Simulation summary

BiNi7S16 (R-3, no. 148) by DFT (r2SCAN) → formation energy -0.33 eV per atom